Zr2CoRu (P4/mmm, No. 123) by r²SCAN => R(450 nm) 52 %, R(550 nm) 49 %, R(633 nm) 49 %, R(650 nm) 49 %
Sr2PdPt3Sn4 (P-4m2, No. 115) by r²SCAN => R(450 nm) 49 %, R(550 nm) 62 %, R(633 nm) 66 %, R(650 nm) 68 %